Computed values

## the aqueous cleavage of the Si-N bond of Si(NH2)2F-NHSiH3 (a cluster model of silicon nitride) by two HF, 3 further explicit waters, etchant at 1 mol/L, its parts already together, associative path
r2SCAN-D4/SMD//B3LYP-D4 results
remark: this method missed its lab check
G(TS4) − G(separated reactants) at 25 °C (TS4 involving 2 H transfers): -80.4 kJ mol⁻¹
ΔG of adduct intermediate IM4 with respect to the separate reactants at 25 °C: -89.4 kJ mol⁻¹
relative free energy ΔG of the Si–N bond-breaking transition state TS5 at 25 °C (separated reactants taken as zero): -66.3 kJ mol⁻¹
G(product complex) − G(separated reactants) at 25 °C: -149.9 kJ mol⁻¹

## boron nitride (#216), W_B
HSE results
zero-phonon line (ZPL) for hole capture at q = 0: 4.20 eV
relaxation energy E_rel (hole capture, initial charge 0): 0.57 eV
mean phonon energy of the q → q + 1 hole-capture transition with q = 0: 100 meV
classical barrier for nonradiative hole capture in charge state 0: 5.77 eV
free-to-bound emission peak (radiative hole capture, initial q = 0): 3.63 eV
PL FWHM (300 K, hole capture, initial charge 0): 0.57 eV

## a-HfO2 with an OH site density of 6.7 sites/nm², SiH4 adsorbed, 1.19 nm² surface unit cell
r2SCAN+rVV10 results
remark: not checked against measurements; one patch of a glass that a learned potential made
molecular ΔE_ads (negative for binding): -0.40 eV

## gaseous Zn(dmae), name: (2-dimethylaminoethoxo)zinc
r2SCAN-D4//ωB97X-D3(BJ) results
remark: not checked against measurements; the ion is at best metastable
adiabatic ionization energy: 6.69 eV

## cubic gallium arsenide, V_Ga-H_i, q = -1, S = 1/2, approximate Cs symmetry
HSE results
remark: probably depends on the cell's size
N↑ − N↓ summed over all As atoms: 0.85 electrons
N↑ − N↓ summed over all Ga atoms: 0.14 electrons
N↑ − N↓ summed over all H atoms: 0.02 electrons

## wurtzite aluminum nitride (#186), H_i, spin magnetic moments of 1 and 0 μB in charge states 0 and -1, respectively
HISS results
remark: one charge is never the lowest (negative U); such values missed their lab check
vertical photoluminescence energy for electron capture at charge 0: 2.23 eV
E_abs for electron photoemission to the conduction band from q = -1 (vertical): 5.19 eV
vertical optical emission energy, defect to valence band, charge -1 before capture: 1.43 eV
vertical photoionisation energy for hole release from charge state 0: 4.39 eV

## clean (110) surface of tungsten, Hf atom (in C10H9ClHf; bonded to 10 C and Cl, and to 3 W of the surface) of reacted HfCp2Cl2 (split into C10H9ClHf (on W), H (on W) and Cl (on W)), coverage 0.88 × 10¹⁴ cm⁻²
RPBE ΔSCF on r2SCAN+rVV10 geometries results
remark: not checked against measurements; other products may be lower; less sure for a transition metal in a compound
core-level Hf 4f7/2 binding-energy shift (relative to Hf bonded to 2 Cl and 10 C in gaseous HfCp2Cl2, after adding the adsorbate-free surface's work function): -1.89 eV

## amorphous InGaZnO4 of low density (5.53 g/cm³), O atom (bonded to 4 In; 3.09 Å from the defect) at an O vacancy holding one H (charge -1; as H on metal; the missing O was bonded to 2 In and 1 Ga; nearest metals Ga at 2.0 Å, In at 2.6 Å, In at 2.9 Å, Ga at 2.9 Å and Zn at 3.3 Å)
r²SCAN results
remark: not checked against measurements; a learned potential made the glass; metals trap two of the electrons, and in HSE06 such forms are almost never as stable as charge +1; without the cell's charged background, about 0.2 eV higher per unit of positive charge; with the core hole its sign may differ
initial-state O 1s core-level binding energy shift relative to the O average in the defect-free film: -0.18 eV
initial-state oxygen 1s core-electron binding energy minus that of the same atom without the defect: 0.04 eV

## Si(111), with one OH on each top Si atom, reaction O-H* + MoO2Cl2 → O-MoO2Cl* + HCl (first ligand exchange), surface cell area 1.15 nm²
transition-state theory on HSE06-D3(BJ)//r2SCAN+rVV10 results
remark: r2SCAN+rVV10 missed its lab check on barriers
lg(r/s⁻¹) per free surface site, gas → TS, 1 Torr, 100 °C: 2.6
lg(r/s⁻¹) per free surface site, gas → TS, 1 Torr, 200 °C: 2.1
lg(r/s⁻¹) per free surface site, gas → TS, 1 Torr, 300 °C: 1.7
lg(r/s⁻¹) per free surface site, gas → TS, 1 Torr, 400 °C: 1.5
log₁₀ of the first-order rate constant for reaction from the adsorbed state, in s⁻¹, at 100 °C: 2.8
log₁₀ of the first-order rate constant for reaction from the adsorbed state, in s⁻¹, at 200 °C: 5.0

## cobalt disilicide (#225), V_Si
GGA-PBEsol results
remark: the same calculation in r2SCAN missed its lab check on diffusion in compounds
effective energy of formation of the defect at 300 °C, stoichiometric crystal: 2.51 eV

## gas-phase dissociation MoO2Cl2(OMe2)⁺ (in loosely held pieces) → MoO2Cl2 + Me2O⁺
ωB97M-V//ωB97X-D3(BJ) results
remark: not checked against measurements
energy of dissociation at 0 K: 0.43 eV

## bulk SnO2 (P42/mnm) in which H substitutes for 2.08 mol% of the O (dopant density 1.1×10²¹ cm⁻³), periodically doped with neutral impurities, r2SCAN cell parameters from before doping, excluding SOC
r²SCAN results
remark: not checked against measurements
εF − εc for rigid undoped-host bands at matched electron concentration: 1.293 eV
Fermi-level density of states N(EF) for the same number of electrons in rigid host bands: 1.8e+21 per eV per cm³

## a-InGaZnO (In:Ga:Zn = 1:1:2), O atom (bonded to 2 Ga and 2 Zn; to 2 Ga and 1 Zn without the defect; 2.92 Å from the defect) at an O vacancy (charge 0; the missing O was bonded to 2 In and 2 Zn; nearest metals Zn at 1.7 Å, In at 2.2 Å, In at 2.6 Å, Zn at 3.0 Å and Ga at 3.1 Å)
HSE06 on r2SCAN geometries results
remark: such values missed their lab check; a learned potential made the glass
C_Q(¹⁷O): 3.23 MHz

## bare NiSi(010), in the setting Pnma, whose b is the shortest axis, C atom (in C4F5; bonded to F and 2 C, and to Si of the surface) of reacted hexafluorobutadiene (split into C4F5 (on Ni and Si) and F (on Si)), coverage 0.89 per nm²
RPBE ΔSCF on r2SCAN+rVV10 geometries results
remark: its lab check passed, but had no case like this; the thin slab distorts; the surface is metastable, as it has a lower form; other products may be lower
C 1s XPS peak position on a Fermi-referenced binding-energy scale calibrated with one measured line: 285.70 eV

## interstitial H near the interface of nitrided SiO2 on 4H-SiC(11-20), 3.8 Å into the amorphous SiO2 from interface 2, bonded to 1 N at charge +1, bonded to 1 Si at charge -1, Fermi level at the VBM of 4H-SiC, against H2 molecules
r²SCAN results
remark: one site in one model; its depth differs with its charge; not checked against measurements
defect formation energy in charge state +1: -1.15 eV

## amorphous In-Ga oxide (In:Ga = 2:1), In atom (bonded to 6 O; 3.45 Å from the defect) at interstitial H (charge +1; as a hydroxyl; nearest metals In at 2.6 Å, In at 2.6 Å, In at 2.9 Å, In at 3.2 Å and Ga at 3.4 Å)
r²SCAN results
remark: such values missed their lab check, which had only other elements; a learned potential made the glass
indium-115 quadrupolar coupling C_Q: 169 MHz
electric field gradient asymmetry parameter: 0.62

## isolated system of one neutral rubidium atom and one neutral lutetium atom, lowest-energy state found, separate α and β spatial orbitals
scalar-relativistic r2SCAN results
difference between the numbers of majority- and minority-spin electrons at 2 Å: 2
difference between the numbers of majority- and minority-spin electrons at 2.2 Å: 2
difference between the numbers of majority- and minority-spin electrons at 2.4 Å: 2
difference between the numbers of majority- and minority-spin electrons at 2.6 Å: 2
difference between the numbers of majority- and minority-spin electrons at 2.8 Å: 2
difference between the numbers of majority- and minority-spin electrons at 3 Å: 2

## slab model of the orthorhombic Pca21 ZrO2 (111) surface (free-standing, 5 cation layers), ε_biaxial = +1.5%, 1 OH⁻(ads) on P+ and 1 H⁺(ads) on P− per cell of area 47 Å², polar axis ∥ [001]
LDA on r2SCAN+rVV10 geometries results
remark: not checked against measurements; sensitive to the arrangement of H
E_vac(P+ face) − E_vac(P− face): 0.48 eV

## LuAuGe (#186), structure optimized with r2SCAN
HSE06 + Boltzmann transport with a constant mean free path results
remark: the same calculation in r2SCAN missed its lab check; the mean Hall coefficient's sign depends on the scattering that is assumed
ordinary RH at 295 K (H ∥ a, low-field limit, negative if electron-like): -80.2 ×10⁻¹⁰ m³/C
295 K low-field ordinary Hall coefficient (B along c, electrons negative, holes positive): 12.9 ×10⁻¹⁰ m³/C
direction-averaged initial slope dρ_H/dB of the ordinary Hall resistivity at 295 K (negative if electron-like): -49.1 ×10⁻¹⁰ m³/C

## a-InGaZnO (In:Ga:Zn = 2:1:2), O atom (neighbours Zn at 1.93 Å (which has 4 O), Zn at 1.98 Å (4 O), Zn at 2.00 Å (4 O), In at 2.11 Å (5 O); 2.29 Å from the defect) at an O vacancy (charge +2; the missing O was bonded to 1 Ga and 3 Zn; nearest metals Ga at 1.8 Å, Zn at 2.0 Å, Zn at 2.2 Å, Zn at 2.7 Å and In at 3.6 Å)
HSE06 ΔSCF on r2SCAN geometries results
remark: not checked against measurements; a learned potential made the glass; without the cell's charged background, about 0.2 eV higher per unit of positive charge
O 1s core-level binding energy shift relative to the O average in the defect-free film: 0.36 eV

## bixbyite In2O3 (Ia-3), F migration by the vacancy mechanism, path: the lowest for long-range travel, on O's site, paired with a vacancy of O, charge +3
GGA-PBEsol results
remark: the pair may not be bound; not checked against measurements
migration energy barrier: 1.04 eV

## hydrogen-free a-SiOC containing 9 at.% carbon (Si42C10O64 cell), one Ar atom, most stable site in a single supercell, center 3.38 Å from the nearest unperturbed host atom, shortest guest–host distance d(Ar–O) = 3.39 Å
r2SCAN on r2SCAN+rVV10 geometries results
remark: not checked against measurements; the glass is a bond-switching model
binding energy of the dissolved species in the host (free gas as zero, negative if bound): -0.08 eV

## the first transition state in the aqueous cleavage of the Si-O bond of Si(OH)F2-OH by F⁻, 3 further explicit waters, etchant at 1 mol/L, associative path; at this point: Si-F forms
ωB97M-V/SMD//B3LYP-D4 results
WBI(Si–O_leaving): 0.79
charge of the central Si in Knizia's intrinsic atomic orbital scheme: 2.01 e
intrinsic atomic orbital (IAO) charge of the departing oxygen: -0.93 e
Si-F WBO (bond being formed): 0.18

## gaseous InCl(OiPr), name: chloro(isopropoxo)indium
binary-encounter-Bethe (BEB) theory on Hartree-Fock orbitals with an ωB97M-V threshold results
remark: not checked against measurements
total ionization cross section at an incident electron energy of 70 eV: 16.0 Å²
total ionization cross section at an incident electron energy of 100 eV: 15.8 Å²
total ionization cross section at an incident electron energy of 200 eV: 12.9 Å²
total ionization cross section at an incident electron energy of 500 eV: 7.76 Å²
total ionization cross section at an incident electron energy of 1000 eV: 4.77 Å²

## bond scission of adsorbed Ta(C2H4)Cl4 that gives TaCl4* and C2H4* on the Al-terminated (110) surface of Al3Ta
harmonic transition-state theory on rev-vdW-DF2 results
remark: this method missed its lab check on barriers
base-10 logarithm of the forward reaction rate constant in s⁻¹ at 200 °C: 5.7
base-10 logarithm of the forward reaction rate constant in s⁻¹ at 300 °C: 7.1
base-10 logarithm of the forward reaction rate constant in s⁻¹ at 400 °C: 8.1

## amorphous Ga-Zn-O with Ga:Zn = 2:1, Zn atom (bonded to 4 O; to 5 O without the defect; 3.13 Å from the defect) at an O vacancy holding one H (charge -1; as H on metal; the missing O was bonded to 2 Ga and 2 Zn; nearest metals Ga at 1.1 Å, Ga at 1.7 Å, Zn at 2.5 Å, Ga at 3.2 Å and Zn at 3.4 Å)
LAK on r2SCAN geometries results
remark: such values missed their lab check; a learned potential made the glass; metals trap two of the electrons, and in HSE06 such forms are almost never as stable as charge +1; includes a lasting rearrangement of the glass
⁶⁷Zn quadrupolar coupling constant C_Q: -12.3 MHz

## hafnon (hafnium silicate), V_O-H_i, charge -3, C1 symmetry, local vibrational mode: the highest of 2, mainly a stretch of Hf-H
HSE06 at r2SCAN's lattice results
harmonic vibrational wavenumber: 1709 cm^-1

## gas-phase dissociation MoCpCl(CO)3⁻ → MoCl(CO)3⁻ + Cp
ωB97M-V//ωB97X-D3(BJ) results
remark: not checked against measurements
energy of dissociation at 0 K: 1.71 eV

## adsorbed SO2Cl2 on alpha-cristobalite SiO2(101), 4.9 single SiOH/nm², coverage 0.61 × 10¹⁴ cm⁻², molecular state
r2SCAN+rVV10 results
min. d(H···O), H-bond with surface O-H as the donor: 1.92 Å
largest Δr(S–Cl) upon adsorption: -0.010 Å
largest Δr(S–O) upon adsorption: 0.010 Å

## β-ZrF4(100), reaction Zr(py)2* + 4 F* → Zr vacancy + ZrF4(py)2(g) (py = pyridine) at a top Zr atom (originally bonded to 6 F), 1.54 nm² cell
r2SCAN+rVV10 results
remark: not checked against measurements; a state may be metastable
etch product desorption energy: 4.25 eV

## second transition state in the aqueous cleavage of the Si-Si bond of SiF-Si across the dimer of a nine-atom cage cut from Si(100) and capped with H (a cluster model of silicon) by water, 3 further explicit waters, in pure water, direct path with no adduct; at this point: 2 H transfers
B3LYP-D4/C-PCM results
r(Si–Si_leaving): 3.935 Å
unsigned wavenumber of the imaginary mode: 974 cm^-1

## gaseous CuFCl, name: chlorofluorocopper
PBE0-D3(BJ)//ωB97X-D3(BJ) results
remark: not checked against measurements
EA (vertical): 3.64 eV
electron affinity E(optimized neutral) − E(optimized anion): 3.68 eV
VDE (anion): 3.84 eV